First-principles data

Within HSE06, a neutral missing Fr atom (VFr) in FrPbCO3F [P-6m2] (cell size N_atoms = 28) is found to have a calculated HOMO-LUMO energy gap ΔE_HL of 0.000 eV, a total magnetization of the cell of 1 μ_B and a maximum atom-resolved spin moment of 0.093 μ_B.
Within r²SCAN, MgZrCu4 [F-43m] is found to have a N(E) within ~0.4 eV of E_F of 0.451 states/eV per atom.
A neutral Se self-interstitial (Se_i) in Co4AgSe8 [I-4m2] (cell size N_atoms = 26) was studied in PBEsol, where its N(E) within ~0.4 eV of E_F equals 0.517 states/eV per atom.
CuLi4 [I4/m] was studied in r²SCAN, where its calculated band gap equals 0.00 eV.
a Ca3Ag2(101) slab [P4/mbm] (film thickness 11.4 Å) was studied in PET-OMat-S (machine-learned potential), where its surface energy equals 0.58 J/m2.
Within OFR2, Hf5ZrCo2 [Cm] (remark: doubtful: it includes the strain energy of another functional's geometry) is found to have a ΔH_mix relative to Zr3Co (Cmcm) and Hf3Co (Cmcm) of 2.539 meV per atom.
Within PBEsol, neutral antisite Na on the Ir sublattice (NaIr) in NaBaIrH6 [F-43m] (cell size N_atoms = 72) is found to have a total magnetization of the cell of 2 μ_B and a maximum atom-resolved spin moment of 0.073 μ_B.
a TiPdSi(10-10) slab [P-62m] (film thickness 9.2 Å) was studied in MS-B86bl (remark: doubtful: it includes the strain energy of another functional's geometry), where its surface energy equals 2.12 J/m2.
S substituting for Se (SSe) in Mg3HgSe4 [P-43m] (1-in-16 replacement) was studied in HSE06 (remark: doubtful: it includes the strain energy of another functional's geometry), where its substitution energy E_sub equals -0.18 eV.
Cd substituting for Al (CdAl) in Sc2Pd3Al [P-3m1] (1-in-8 replacement) was studied in r²SCAN, where its unit-cell edge length a equals 4.558 Å, its unit-cell parameter c equals 11.14 Å, its average nearest-neighbor distance at the 8-coordinate dopant site equals 2.891 Å and its atomic volume change ΔΩ/Ω_0 equals 0.629 %.
Sn substituting for In (SnIn) (next to 2 P and 2 Sb) in In5P2AsSb2 [I-4m2] (1-in-25 replacement) was studied in SOGGA11 (remark: doubtful: the k-mesh, or the interpolation on it, may be too coarse), where its substitution energy E_sub equals 0.49 eV.
Neutral interstitial Cu (Cu_i) in KB2SbO6 [R-3] (pure-element reservoirs, 40-atom supercell) was studied in BEEF-vdW (remark: doubtful: it includes the strain energy of another functional's geometry), where its ΔE_f equals 3.33 eV.
Within PBEsol, a CaPdAuGa2(100) slab [P4/nmm] (film thickness 4.2 Å) is found to have a surface energy of 1.00 J/m2.
Se substituting for S (SeS) in Cs3RbS2 [P-4m2] (1-in-16 replacement) was studied in r²SCAN, where its calculated widest gap in the density of states around E_F equals 2.225 eV and its calculated HOMO-LUMO energy gap ΔE_HL equals 2.225 eV.
Mg2NiS4 [Imma] was studied in MS2 (remark: doubtful: it includes the strain energy of another functional's geometry), where its ΔE_f equals -0.85 eV atom⁻¹.
a RhAsS(001) slab [P213] (film thickness 14.4 Å) was studied in r2SCAN+D3(BJ), where its E_vac − E_VBM equals 5.18 eV.
a PbS2(100) slab [Pnnm] (film thickness 10.8 Å) was studied in HISS, where its conduction band minimum below the vacuum level equals 3.67 eV.
Within HSE06, a CdZn4O5(100) slab [I-4] (film thickness 14.7 Å) is found to have an E_vac − E_VBM of 6.76 eV.
LaTiSb2 [P4/nmm] was studied in PET-MAD-S 1.6 (machine-learned potential), where its ΔE_f equals -0.91 eV atom⁻¹.
a full-Heusler HfNi2Sn(110) slab (film thickness 4.4 Å) was studied in r2SCAN+rVV10, where its N(E) within ~0.2 eV of E_F equals 0.727 states/eV per atom.
Within r²SCAN, a Sr2SbSnP(010) slab [P21/m] (film thickness 13.2 Å) is found to have an E_vac − E_VBM of 3.89 eV.
Within r²SCAN, Mn2Fe5Co [I4mm] (remark: doubtful) is found to have a ΔE_f of 0.05 eV atom⁻¹.
Within PBEsol, a neutral Cu vacancy in TiNi4Cu [F-43m] (24-atom cell, from the pure elements) is found to have a ΔE_f of 2.08 eV.
O substituting for N in Ga6NP2As3 [Pm] (1 in 4) was studied in r²SCAN (remark: doubtful), where its substitution energy E_sub equals -2.58 eV.